compound & space group & method & remark & cell volume per atom [Å3/atom] \\
\hline
monoclinic Al1 Ga3 N4 & No. 6 & DFT (PBEsol) & - & 11.2 \\
tetragonal Ge1 Hf2 O8 Si1 & No. 82 & DFT (PBEsol) & - & 10.0 \\
Ga2Al3As5 & Cm & DFT (PBEsol) & doubtful: it relaxed to a cell whose proportions differ from the given one's by over 8% & 22.8 \\
cubic Ag3 Cu1 I4 & No. 215 & DFT (PBE) & - & 34.1 \\